Calculated properties

formula	symmetry	case	theory	remark	result
amorphous In-Ga-Zn oxide (In:Ga:Zn = 3:2:1)	-	Ga atom (bonded to 5 O at 1.87 to 2.15 Å), defect-free, quenched sample 6	HSE06 on r2SCAN geometries	such values missed their lab check; a learned potential made the glass	gallium-71 quadrupolar coupling C_Q -12.4 MHz
wurtzite GaN	P63mc	Cd on Ga's site next to Ge on Ga's site, charge +1, spin 1/2, about C1 symmetry, nucleus: Cd with 4 N at 2.13 to 2.27 Å, part of the defect, 2.27 Å from the atom with the most spin	PBEsol on HSE06 geometries	-	Voronoi spin population of the atom 0.035 electrons
grain boundary diffusion of Pd along the Σ3(111)[1-10] symmetric tilt boundary of fcc Cu	-	-	RPBE	the same calculation in r2SCAN missed its lab check	migration energy of the substitutional palladium–copper vacancy complex along [1-10] 0.78 eV; migration energy of the substitutional palladium–copper vacancy complex along [11-2] 0.78 eV
AlCl3(ad) → AlCl2(ad) + Cl(ad) on Al/Sc-terminated Al3Sc(111) precovered with N(CH3)2 at 4.3 × 10¹⁴ cm⁻²	-	simulation cell of 1.16 nm² in the surface plane	optB88-vdW//rev-vdW-DF2	the same calculation in rev-vdW-DF2 missed its lab check on clean surfaces' barriers; the saddle has no imaginary mode on a rigid slab; the surface itself rearranges	E_TS relative to the gas-phase reactant -1.10 eV
Nb(CH3)3Cl2 + CH3OH → Nb(CH3O)(CH3)3Cl + HCl (gas-phase protonolysis)	-	-	PBE0-D3(BJ)//ωB97X-D3(BJ)	the same calculation in ωB97M-V missed its lab check on transition metals' reaction enthalpies	enthalpy change of the reaction at 298 K -9.2 kJ mol⁻¹
amorphous InGaZnO4 cooled from the melt at 3 K/ps	-	O atom (bonded to 3 In and 1 Ga; 2.87 Å from the defect) at an O vacancy (charge 0; the missing O was bonded to 1 In, 1 Ga and 1 Zn; nearest metals Zn at 1.5 Å, In at 1.6 Å, Ga at 2.6 Å, Ga at 3.3 Å and In at 3.7 Å)	LAK on r2SCAN geometries	such values missed their lab check; a learned potential made the glass	¹⁷O quadrupolar coupling constant C_Q 1.50 MHz
4H-SiC	P63mc	vanadium (V, which isn't a vacancy) on Si's site next to a vacancy of C, 4H polytype, charge 0, spin 1/2, on the hexagonal site of C and the hexagonal site of Si, about Cs symmetry, nucleus: C with 3 Si at 1.86 to 1.89 Å and 1 V at 2.05 Å, 2.05 Å from the atom with the most spin	PBEsol on HSE06 geometries	-	¹³C isotropic hyperfine parameter a_iso -11.4 MHz; b(¹³C) (where A∥ = a + 2b) -0.67 MHz; Voronoi spin population of the atom -0.009 electrons
wurtzite aluminum nitride	P63mc, no. 186	complex formed by a carbon substitutional on nitrogen and an aluminum monovacancy, net magnetization 1 μB (q = +1), 0 μB (q = 0), metastable geometry for q = +1	HSE06	it has rearranged away from the named sites; one charge is never the lowest (negative U); the same atoms are lower as another defect; from an extrapolated curve; such barriers missed their lab check, and real ones can be far lower	classical hole capture barrier at charge 0 from the configuration coordinate diagram 1.03 eV